Simulation summary

- In2BP3O12 in P63/m: DFT-r2SCAN formation energy -2.32 eV atom⁻¹
- Mg4VO5 in I4/m: r2SCAN+U max. atomic moment 2.20 Bohr magnetons, saturation magnetization 0.00 T, lowest energy among non-FM spin configurations, referenced to FM -41 meV per magnetic atom
- Ag4PbMg13In2Te20 in I-4, temperature: 300: Boltzmann equation in PET-MAD, on a structure that the potential relaxed and DFT didn't proportion of lattice thermal conductivity due to interband phonon tunnelling at 300 K (Boltzmann transport, machine-learned interatomic potential) 8.56 %, four-phonon scattering rate normalized to the total rate for heat-carrying phonons at 300 K (BTE with MLP force constants) 19.4 %, cutoff MFP giving half of the total lattice thermal conductivity at 300 K by the BTE with a machine-learned force field 124.7 nm, MLIP lattice thermal conductivity in the a direction at 300 K from the phonon BTE 1.95 W/(m·K), bb component of the lattice thermal conductivity tensor at 300 K (BTE with MLIP force constants) 1.95 W/(m·K), c-axis lattice thermal conductivity at 300 K from the Boltzmann transport equation with a machine-learned potential 1.87 W/(m·K)
- KHf4Nb2N9 in C2/m: revTPSS formation energy -1.30 eV atom⁻¹
- CoTcSi14N32 in P-1: DFT-r2SCAN volume 7.5 Å3/atom
- Pd4PtIn2Al in Pbam, (100) surface plane: r2SCAN+rVV10 work function φ 4.49 eV
- Co2TeO6 in P321: r2SCAN+U volume 10.5 Å3/atom
- CaScAl3O7 in P21: DFT-HSE06 n-type Fermi surface complexity factor N_v*K* from HSE06 1, smallest principal electron effective mass (HSE06) 0.48 m₀, HSE06 conduction-band effective mass in the heavy-mass direction 0.57 m₀, minimum same-k energy spacing from the lowest conduction band to the next near the conduction band minimum in HSE06 0.68 eV, assured HSE06 conduction-band complexity factor 1, assured electron DOS mass m_de calculated with the HSE06 hybrid functional 0.50 m₀
- Y2AuAlO5 in P31m, (10-10) surface plane: DFT-r2SCAN surface energy 0.93 J/m²
- LaInTe2 in R-3m: r2SCAN+rVV10 volume 36.5 Å3/atom
- Bi2W3O12 in C2/c: DFT-HSE06 theoretical min. direct gap 4.39 eV, density 7.71 g/cm³, energy above the lowest-energy combination of other phases 21 meV atom⁻¹
- YZn3P3 in P63/mmc: DFT-r2SCAN theoretical band gap E_g 0.45 eV
- Cs2LiCuTe2 in Pccm: HSE06+D3 volume 30.5 Å3/atom
- InGaW6Te6 in Pm: DFT-r2SCAN volume 26.3 Å3/atom
- Bi2TeO6 in Cmce: DFT-r2SCAN electron polaron level depth (E_CBM − ε_pol) 0.83 eV, self-trapping energy of the electron polaron 0.02 eV, self-trapping energy of a metal- or metalloid-centered electron polaron 0.02 eV
- Ag3MgAlSiO6 in P-6c2, neutral oxygen vacancy defect (Vac_O): DFT-r2SCAN net magnetic moment of the vacancy supercell relative to the pristine supercell 0.00 Bohr magnetons
- BaBe(PO4)F in P21/c: DFT-r2SCAN shear modulus 36 GPa, modulus of elasticity in tension 94 GPa
- Li2GaAlO4 in P2/m: DFT-r2SCAN density 4.31 g/cm³, energy above the lowest-energy combination of other phases 30 meV atom⁻¹, cohesive energy of the solid 5.18 eV atom⁻¹
- Pa3Si in I4/mmm: DFT-r2SCAN incompressibility 115 GPa
- NiSi3P4 in I-42m: DFT-r2SCAN formation energy -0.29 eV atom⁻¹
- Ni16GaSi31 in I-43m: DFT-r2SCAN density 5.00 g/cm³, energy above the lowest-energy combination of other phases -3 meV atom⁻¹, cohesive energy of the solid 4.98 eV atom⁻¹, D(E_F) 0.25 per eV per atom
- KS6 in C2: r2SCAN+rVV10 density 2.00 g/cm³, cohesive energy of the solid 3.10 eV atom⁻¹
- SrCdB2O5 in C2/c, (110) surface plane: DFT-r2SCAN valence band maximum below the vacuum level 5.86 eV
- NaPtIr2Te6 in P-31m: r2SCAN+rVV10 shear modulus 23 GPa, modulus of elasticity in tension 57 GPa
- Re7Os in Fm-3m, (331) surface plane: DFT-r2SCAN surface energy 3.23 J/m²
- Cr3MoO6 in R3: r2SCAN+U density 5.63 g/cm³, energy above the lowest-energy combination of other phases 15 meV atom⁻¹
- Li2CdSiTe4 in Pmn21: HSE06+D3 magnetic moment 0.00 μB/atom
- LiSc6RuI12 in R-3: r2SCAN+rVV10 theoretical band gap E_g 0.73 eV
- CaEu2Ag2 in P4/mbm: DFT-r2SCAN volume 30.4 Å3/atom
- CrZr15O6N18 in R3: DFT-r2SCAN formation energy -2.08 eV atom⁻¹
- YCoGe in P4/nmm: DFT-r2SCAN incompressibility 89 GPa
- lithium zirconium oxide in C2/m: DFT-r2SCAN density 4.11 g/cm³, energy above the lowest-energy combination of other phases 34 meV atom⁻¹, cohesive energy of the solid 5.82 eV atom⁻¹ [experiment: Li2ZrO3 (C2/c): density = 4150 kg/m³ (298 K, theoretical density)]